Calculated properties

crystal & symmetry & case & method & remark & result \\
\hline
tetragonal barium metatitanate & P4mm, no. 99 & Ar interstitial, in the growth that favours it most, with chemical potentials relative to the elements of 0 eV for Ar & r2SCAN with HSE06 band edges & the perfect host is probably unstable at 0 K; a lower state may be missing; the guest may have taken a host atom's site; not checked against measurements & formation energy with Fermi level at valence band top (charge +2) 3.35 eV; formation energy with Fermi level at valence band top (charge 0) 7.83 eV; formation energy with Fermi level in mid gap 6.66 eV \\
reactant-side complex (gas-phase protolysis, Ti(OH)$_{2}$Cl$_{2}$ + H$_{2}$O → Ti(OH)$_{3}$Cl + HCl) & - & singlet & ωB97X-D3(BJ) & - & entropy at 298 K and 1 bar relative to the separated reactants -142.8 J/(mol K); total Hirshfeld charge on the first reactant's atoms -0.16 e \\
hydroxylated α-Al2O3(0001), with 15.3 bridging OH per nm² & - & Ti atom (bonded to 4 O, and to O of the surface) of intact adsorbed Ti(OEt)4, coverage 0.73 per nm² & HSE06 ΔSCF on r2SCAN+rVV10 geometries & its lab check passed, but had no case like this; its calibration, in a metal, may not carry over; less sure, as electrons probably drifted into a level that the hole pulls down; less sure for a transition metal in a compound & core-level Ti 2p3/2 binding energy (from the vacuum level of the adsorbate-free surface, calibrated to one measured line) 462.38 eV \\
sphalerite-type Zn$_{0.67}$Mg$_{0.33}$O with Si occupying 2.08% of the cation sublattice and compensating vacancies occupying 2.08% of it & - & stress-free, one quasi-random Zn30Mg16SiO48 cell & r2SCAN+rVV10 & not checked against measurements & lattice constant a 4.537 Å \\
wurtzite GaN & P63mc & Cd on Ga's site next to Mn on Ga's site, charge -1, spin 2, about Cs symmetry, nucleus: Cd with 4 N at 2.17 to 2.22 Å, part of the defect, 3.1 Å from the atom with the most spin & PBEsol on HSE06 geometries & - & net spin on the atom (in its Voronoi cell) 0.004 electrons \\
the reaction CH2C* → CHC* + H* on Sc/Si-terminated ScSi(010) (axes c < a < b) & - & - & optB88-vdW//rev-vdW-DF2 & not checked against measurements & reaction energy (each species adsorbed separately) 0.10 eV \\
Ge(111) with each topmost Ge atom capped by a single H & - & band of the bend of GeH bonded to three Ge (8 modes per cell) at the reacting site after the step Ge-H* + SiMe3(NMe2) → Ge-SiMe3* + HNMe2, 1.2 nm² cell & r2SCAN+rVV10 & the product may have lower forms & harmonic wavenumber (intensity-weighted mean) 596 cm-1; harmonic wavenumber with D in place of H 425 cm-1 \\
amorphous ternary oxide containing indium and zinc in a mole ratio of 1 to 2 & - & O atom (bonded to 2 In and 2 Zn; 3.88 Å from the defect) at interstitial H (charge -1; as H on metal; nearest metals Zn at 1.6 Å, In at 2.2 Å, Zn at 2.4 Å, Zn at 3.1 Å and In at 3.3 Å) & DFT (r2SCAN) & not checked against measurements; a learned potential made the glass; usually not the lowest form at this charge; without the cell's charged background, about 0.2 eV higher per unit of positive charge; with the core hole its sign may differ & initial-state O 1s binding-energy shift (relative to its element's mean in the defect-free film) -0.27 eV; initial-state O 1s binding-energy shift (relative to the same atom without the defect) -0.04 eV \\